a-InGaZnO4 with OH coverage of 6.9 nm⁻², surface Ga atom (bonded to 5 O; 4.4 Å below the adsorbate-free surface's top heavy atom) beside reacted SiH2I2 (split into SiH2 (on O), I (on Zn) and I (on In)), adsorbed at a surface density of 0.86 × 10¹⁴ per cm² by HSE06 ΔSCF on r2SCAN+rVV10 geometries (remark: its lab check passed, but had no case like this; one small patch, and a learned potential made the glass; the surface is metastable, as it has a lower form; its calibration, in a metal, may not carry over; other products may be lower) => Ga 2p3/2 XPS peak position on a binding-energy scale zeroed at the adsorbate-free surface's vacuum level and calibrated with one measured line 1122.11 eV